Computed values

Formula & Space group & Case & Method & Remark & Result \\
\hline
initially bare Rh(100), after adsorbing 0.9 F per nm² & - & 1.15 nm² cell & r2SCAN+rVV10 & its electronic state is in doubt; this method missed its lab check on level shifts & electron work function 5.39 eV; Φ(modified) − Φ(unmodified) 0.18 eV \\
hexagonal NTa & No. 187 & unsupported (0001) film with a thickness of 1.3 nm, made, 9 atomic layers thick, Ta-terminated top and bottom, top side covered with 6.7 ordered O adatoms per nm² & RPBE on rescaled r2SCAN geometries & this method missed its lab check on elements' work functions & (Φ$_{top}$ + Φ$_{bottom}$)/2 5.02 eV \\